KMgF3(100)/cubic C(100) stack, lattice match 2
functional: r2SCAN+rVV10
interface dipole: -0.827 eV